According to transition-state theory with Eckart tunneling on ωB97M-V//ωB97X-D3(BJ), the protolytic elimination of HCl from SiH2Cl2 + CH3C(O)OH to form SiH2ClOC(CH3)(O) in the gas phase (remark: this method missed its lab check on rates) has a decadic logarithm of the fraction of reactive collisions in the infinite-pressure limit at 100 °C of -12.7, a decadic logarithm of the fraction of reactive collisions in the infinite-pressure limit at 200 °C of -11.3, a decadic logarithm of the fraction of reactive collisions in the infinite-pressure limit at 300 °C of -10.3 and a decadic logarithm of the fraction of reactive collisions in the infinite-pressure limit at 400 °C of -9.6.

According to PBEsol, the band of the O-H stretch of weakly hydrogen-bonded OH bonded to Si (the 3rd highest in wavenumber of 3 such; one mode per cell) at the reacting site after the step Hf-O-H* + ZrCl4 → Hf-O-ZrCl3* + HCl (earlier: HfCl4 binds at O-H and loses Cl as HCl, then H2O replaces the grafted group's Cl with OH, releasing HCl (three times)) on α-cristobalite SiO2(101) surface with 4.9 single silanol groups per nm² (cell area 1.6 nm²) (remark: not checked against measurements; the product may have lower forms) has an IR band intensity per simulation cell (electric field along the surface normal) of 340 km/mol.

According to r2SCAN+rVV10, CoCp(CO)2 adsorbed on bare β-Si3N4(0001) (coverage 0.67 per nm², intact) (remark: the surface is metastable, as it has a lower form) has an adsorption-induced deformation energy of the surface of 3.33 eV, a deformation energy of the adsorbate of 4.83 eV, an interaction energy between the deformed adsorbate and the deformed surface of -14.55 eV and a nonlocal vdW term of the adsorption energy of -0.60 eV.

According to optB88-vdW//rev-vdW-DF2, the reaction Ni(dmap)2* → Ni(dmap)* + dmap* on Al/Ni-terminated NiAl(110) precovered with 4.9 C2H5 per nm² (1.64 nm² cell, dmap: 1-dimethylamino-2-propoxide) (remark: the same calculation in rev-vdW-DF2 missed its lab check on clean surfaces' barriers; the layer rearranges into a higher form than its reference, and a lower one may exist; the saddle is mainly another motion than the bond's breaking; DFT didn't follow the whole path) has an activation energy from the adsorbed reactant of 0.89 eV.

According to LAK on r2SCAN geometries, 3C-SiC (space group F-43m) doped with 1.5×10²¹ cm⁻³ Se occupying 3.12% of the Si sites (neutral dopants in a periodic supercell, lattice constants fixed at the undoped r2SCAN values, -43m site symmetry, without SOC) (remark: not checked against measurements; another form is close in energy, and other methods may prefer it; the mass is rough, as the band is strongly mixed) has a carrier group velocity at the Fermi surface divided by that of the pristine host band, corrected for the array's zone folding of 0.76.

At the r2SCAN with semicore states level, an O atom (bonded to 1 In and 2 Ga at 1.88 to 2.15 Å) in amorphous In-Ga-Zn oxide (In:Ga:Zn = 1:2:1) (defect-free, quenched sample 7) (remark: such values missed their lab check; a learned potential made the glass; the sign means little, as η is near 1) shows a ¹⁷O quadrupole coupling constant (C_Q) of 3.70 MHz.

At the r2SCAN+rVV10 level, the band of the bend of OH bonded to two Hf and Mo (the higher in wavenumber of 2 such; one mode per cell) at the reacting site before the step O-H* + O-MoO2Cl* → (O)2MoO2* + HCl (earlier: MoO2Cl2 binds at O-H and loses Cl as HCl) on hydroxylated monoclinic HfO2(001), with 7.6 bridging OH per nm² (1.1 nm² cell) (remark: not checked against measurements) shows an IR band intensity per simulation cell (electric field along the surface normal) of 37 km/mol.

According to r2SCAN, an O atom (bonded to 3 In and 1 Zn; 2.73 Å from the defect) at an O vacancy holding two H (charge 0; as two H on metals; the missing O was bonded to 3 In and 1 Zn; nearest metals In at 2.0 Å, Zn at 2.3 Å, In at 2.5 Å, In at 2.5 Å and Zn at 2.6 Å) in non-crystalline In–Ga–Zn oxide with [In]:[Ga]:[Zn] = 2:1:3 (remark: such values missed their lab check; a learned potential made the glass) has a ¹⁷O quadrupole coupling constant (C_Q) of -2.87 MHz and an asymmetry parameter of the nuclear quadrupole interaction of 0.63.

At the LAK on r2SCAN geometries level, a Ga atom (bonded to 4 O; 3.91 Å from the defect) at interstitial H (charge +1; as a hydroxyl; nearest metals Ga at 2.5 Å, Ga at 2.6 Å, Ga at 2.6 Å, Ga at 3.1 Å and Ga at 3.2 Å) in non-crystalline In–Ga–Zn oxide with [In]:[Ga]:[Zn] = 1:4:1 (remark: such values missed their lab check; a learned potential made the glass; the sign means little, as η is near 1) shows a nuclear quadrupole coupling constant C_Q of ⁷¹Ga of 16.9 MHz.

At the r2SCAN level, a single Cl atom inserted into amorphous Ti35Al15N50 (single model, transition state limiting the easiest long-range path, neighbours Al (2.14 Å), Ti (2.32 Å), Ti (2.36 Å), Ti (2.63 Å), ZPE not included) (remark: not checked against measurements; the glass itself settled at a site, which makes this unsure; the glass itself settled at a saddle, which makes this unsure; a cell of the glass isn't fully settled; the settled glass's own saddles weren't calculated, which makes the barrier unsure; a most stable site has a host atom moved to another place, and a lower one may have been missed; one hop may have a higher saddle; an unconverged hop may be higher; for H in metallic glasses such barriers are mostly above the measured ones; a learned potential made the glass) shows a diffusion barrier of 4.14 eV.

According to r2SCAN, an In atom (bonded to 5 O; to 6 O without the defect; 2.69 Å from the defect) at an O vacancy holding one H (charge +1; as H on metal; the missing O was bonded to 3 In and 1 Ga; nearest metals Ga at 1.9 Å, In at 2.3 Å, In at 2.6 Å, In at 2.7 Å and Ga at 3.6 Å) in In-Ga-O in the amorphous phase (In:Ga at. ratio 1:1) (remark: not checked against measurements; a learned potential made the glass; without the cell's charged background, about 0.2 eV higher per unit of positive charge; with the core hole its sign may differ) has an initial-state In 1s binding energy relative to the average for indium in the defect-free film of 0.33 eV and an initial-state ΔBE(In 1s) vs. the same atom without the defect of 0.12 eV.

According to RPBE//rev-vdW-DF2, PFO(ads) on Rh(100) (remark: the same calculation in rev-vdW-DF2 missed its lab check) has a formation energy referenced to gas-phase H2O, PH3, HF and H2 of -1.93 eV.

At the r2SCAN level, amorphous Ta2O5 with one added Ni atom (charge state 0, averaged over cells) (remark: a learned potential made the glass) shows a Bader charge of Ni at the transition state of migration of 0.47 e, a net spin moment at the transition state of migration of 0.0 μB, a distance between Ni and the closest neighboring atom in the activated state of migration of 1.83 Å and a distortion energy of the amorphous matrix at the saddle point for migration of 0.75 eV.

According to HSE06, Ru replacing Ti in rutile O2Ti (charge +2, spin 1, about C2 symmetry, nucleus: Ru with 6 O at 1.80 to 2.07 Å, part of the defect and with the most spin) (remark: transition-metal guests' couplings missed their lab check; the orbital term is left out, and may be large) has a ¹⁰¹Ru isotropic hyperfine constant of 70.5 MHz and a ¹⁰¹Ru anisotropic hyperfine constant b (A∥ = a + 2b) of -14.9 MHz.

According to r2SCAN+rVV10, the band of the bend of OH bonded to Ga and In (the 4th highest in wavenumber of 4 such; one mode per cell) at the reacting site before the step O-H* + WF6 → O-WF5* + HF on amorphous InGaZnO4 with 6.9 OH/nm² (cell area 1.2 nm²) (remark: such values missed their lab check in r2SCAN+rVV10; one small patch, and a learned potential made the glass; less sure, as it couples to atoms that were held) has a band position (harmonic approximation) of 392 cm-1 and a harmonic wavenumber ν̃ of the deuterated analogue (D instead of H) of 316 cm-1.

According to r2SCAN-D4/SMD//B3LYP-D4, H3O⁺-mediated Si–O bond hydrolysis in Si(OSiH3)F2–OSiH3 (SiO2 cluster model) in aqueous solution (4 extra explicit H2O, [etchant] = 1 M, associative pathway) (remark: this method missed its lab check; the change with temperature is unreliable; probably too high, as the hydronium must stay beside the bond) has a common logarithm of the transition-state theory (TST) rate per bond per second in 1 molar etchant at 80 °C of 2.0 and a common logarithm of the transition-state theory (TST) rate per bond per second in 1 molar etchant at 160 °C of 2.1.

According to HSE06, Ga on Al's site next to Ga on Al's site in α-Al2O3 [R-3c] (charge -1, spin 1/2, about C1 symmetry, nucleus: O with 3 Al at 1.81 to 1.93 Å, 2.27 Å from the atom with the most spin) (remark: this charge is never the stable one) has a local p-channel spin population (PAW-sphere projection) of 0.026 electrons.

According to LC-ωPBE-D3(BJ)/SMD//B3LYP-D4, the oxidation of the Ge–Si bond in the SiGe cluster model GeH3-SiH3 by ClO⁻ in water (microsolvated by 3 additional waters, 1 mol/L etchant, concerted oxidation) (remark: this method missed its lab check; the change with temperature is unreliable; only the oxidant's O transfer was searched, and its Cl transfer may be much faster; ωB97M-V's barriers for Ge and SiGe are far above those from measured etch rates) has a common logarithm of the transition-state theory (TST) rate per bond per second in 1 molar etchant at 80 °C of -1.1.

According to HSE06 ΔSCF on r2SCAN geometries, Ga replacing Zr paired with Si replacing Zr in monoclinic O2Zr [P21/c] (charge -1, atom: Ga with 6 O at 1.92 to 2.09 Å, part of the defect) (remark: such values missed their lab check, which had only other elements) has a Ga 2p core-level binding energy shift relative to substitutional Ga on the Zr site in charge state -1 of -0.08 eV.

At the r2SCAN+rVV10 level, a short-circuited Mo(110)/wurtzite Al0.67Sc0.33N(0001)/Mo(110) capacitor (8 cation planes thick, ordered alloy with zigzag chains of the rarer cation, bcc Mo strained to fit the film, abrupt single-domain model, with W in place of the metal of the electrode's first plane at its top interface, polarized toward the top interface, at the interface that the polarization points away from) (remark: not checked against measurements) shows an areal density of Sc(film)–Mo(electrode) contacts of 15.7 per nm², a shortest Sc(film)–Mo(electrode) distance of 2.75 Å and a mean separation of film Sc and electrode Mo atoms in contact across the interface of 3.28 Å.

According to LAK ΔSCF on r2SCAN geometries, a Zn atom (neighbours O at 1.95, 1.97 and 1.97 Å; H at 1.70 Å; nearest metal Zn at 2.66 Å; 1.7 Å from the defect) at an O vacancy with one H 2.4 Å away (charge -1; as H on metal; the missing O was bonded to 1 In and 3 Zn; the metals nearest to the vacant site are In at 1.7 Å, Zn at 1.8 Å, Zn at 2.0 Å, Zn at 2.3 Å and In at 3.3 Å) in In-Zn-O in the amorphous phase (In:Zn at. ratio 1:3) (remark: not checked against measurements; a learned potential made the glass; it may ionize in a larger cell; metals trap two of the electrons, and in HSE06 such forms are almost never as stable as charge +1; without the cell's charged background, about 0.2 eV higher per unit of positive charge) has a zinc 2p core-level binding energy minus its mean value in the film without defects of -0.40 eV.

At the LAK on r2SCAN geometries level, an O atom (bonded to 1 Ga and 2 Zn; to 1 In, 1 Ga and 2 Zn without the defect; 2.75 Å from the defect) at an O vacancy (charge +2; the missing O was bonded to 1 In and 2 Zn; nearest metals Zn at 2.0 Å, Zn at 2.4 Å, In at 2.7 Å, Ga at 3.1 Å and Ga at 3.5 Å) in non-crystalline In–Ga–Zn oxide with [In]:[Ga]:[Zn] = 1:1:2 (remark: such values missed their lab check; a learned potential made the glass) shows a ¹⁷O quadrupole coupling constant (C_Q) of 3.07 MHz.

According to HSE06 on r2SCAN geometries, BP (F-43m) with C on 1.56% of the B sites (6.7×10²⁰ cm⁻³) (periodic array of neutral dopants, at the undoped r2SCAN lattice, no spin-orbit coupling) (remark: not checked against measurements) has a Bloch spectral weight of the unfolded band at the Fermi level E_F of 63 %, a relative C weight in the band's Fermi-surface states of 6.8 % and a Fermi-surface band character from the original atom on the dopant site, before substitution of 0.6 %.

At the LC-ωPBE-D3(BJ)/SMD//B3LYP-D4 level, the aqueous cleavage of the Si-O bond of Si(OH)3-OH by OH⁻ with N(CH3)4⁺ (1 M pre-complexed etchant, +3 explicit H2O, associative route) (remark: this method missed its lab check) shows a ΔG(separated reactants → reactant complex) at 25 °C of -12.8 kJ mol⁻¹, a G(TS1) − G(separated reactants) for Si–O formation at 25 °C of 38.6 kJ mol⁻¹, a free energy of the adduct intermediate relative to the isolated reactants at 25 °C of 9.8 kJ mol⁻¹, a ΔG‡(TS2) with respect to the separated reactants for Si–O bond scission at 25 °C of 40.3 kJ mol⁻¹ and a G(product complex) − G(separated reactants) at 25 °C of -14.8 kJ mol⁻¹.

At the r2SCAN ΔSCF on r2SCAN+rVV10 geometries level, a C atom (in C2H6N; bonded to 3 H and N; one of 2 alike) of reacted ZrCp(NMe2)3 (split into C9H17N2Zr (on Ir) and C2H6N (on Ir)) on bare Ir(111) surface (adsorbed at a surface density of 0.98 × 10¹⁴ per cm²) (remark: not checked against measurements; other products may be lower) shows a C 1s XPS chemical shift vs. C bonded to 3 H and N in gas-phase CpZr[N(CH3)2]3 (adsorbate-free surface work function added) of -0.18 eV.

According to r2SCAN+rVV10, a C atom (in C6H18N3Ti; bonded to 3 H and N; one of 6 alike) of the adsorbed product of the step O-H* + Ti(NMe2)4 → O-Ti(NMe2)3* + HNMe2 on Si0.5Ge0.5(100) surface with OH bound to the Si atom and H to the Ge atom of each dimer, on alternating sides of the row (adsorbed at a surface density of 0.82 × 10¹⁴ per cm²) (remark: one random arrangement of the alloy; the product may have lower forms) has a minimum bond distance r_min(C–H) of 1.09 Å, a largest bond length d(C–H) of 1.10 Å, a d(C–N) of 1.44 Å and a height along the surface normal, measured from the adsorbate-free slab's topmost heavy atom of 2.6 Å.

According to RPBE//rev-vdW-DF2, the dissociation of adsorbed SiHCl3 into adsorbed SiHCl2 and adsorbed Cl on the Si-terminated (011) surface of IrSi (b < a < c setting) precovered with 19.1 Ir per nm² (surface cell area 1.57 nm²) (remark: the surface itself rearranges; it may split as it lands; the saddle is mainly another motion than the bond's breaking; the reactant is unbound in this method, so this means little) has an activation energy from the adsorbed reactant of 0.54 eV.

At the ωB97X-D3(BJ) level, the TS of the silylation IrCl(CO)3(g) + Si2Cl6(g) → Ir(SiCl3)(CO)3(g) + SiCl4(g) (singlet pathway, elementary step 1 of 2) shows a Si-Cl bond distance (bond that forms during the reaction) of 3.40 Å and a Mayer bond order for the silicon–chlorine bond established in the course of the reaction of 0.03.

According to harmonic transition-state theory on RPBE//rev-vdW-DF2, surface decomposition of SiCl2I2* to SiCl2I* + I* on the Si termination of Mo5Si3(110) (remark: DFT didn't follow the whole path; the reactant is unbound in this method, so this means little) has a 200 °C forward rate constant, log10(k/s⁻¹) of 10.5, a 300 °C forward rate constant, log10(k/s⁻¹) of 10.9 and a 400 °C forward rate constant, log10(k/s⁻¹) of 11.1.

At the r2SCAN+rVV10 level, Ga-substituted polar orthorhombic Hf0.5Zr0.5O2 with Ga on 12.5% of cation sites and 3.12% of the O sites vacant to compensate it (biaxially strained (-2%) (001) film, single Hf14Zr14Ga4O62 SQS, coherent polarization reversal through the tetragonal structure) (remark: not checked against measurements; the tetragonal structure is distorted) shows a ferroelectric switching energy barrier of 102.3 meV per formula unit, an end-point energy difference of the switching path (final minus initial) at fixed dopant arrangement of 71.9 meV per formula unit and a spontaneous polarisation along c, taken as half the switched charge of 45.9 μC cm⁻².

At the r2SCAN level, Ti2AlC [P63/mmc] (MAX-phase structure, in shear on (0001) along [2-1-10], other stresses relaxed) shows a strain normal to the shear plane at 1.4% shear strain of 0.0 %, a strain normal to the shear plane at 3.5% shear strain of 0.1 %, a strain normal to the shear plane at 7% shear strain of 0.5 %, a strain normal to the shear plane at 10.5% shear strain of 0.9 %, a strain normal to the shear plane at 12.2% shear strain of 1.2 % and a strain normal to the shear plane at 14% shear strain of 1.5 %.

At the HSE06 level, Ta replacing Ga in 3C-GaP (total magnetization (μB): 2 for q = 0, 1 for q = -1) (remark: the spin is unsure; such barriers missed their lab check, and real ones can be far lower) shows a classical electron capture barrier at charge 0 from the configuration coordinate diagram of 0.00 eV and a Marcus barrier for conduction-band electron capture by the 0 charge state of 0.00 eV.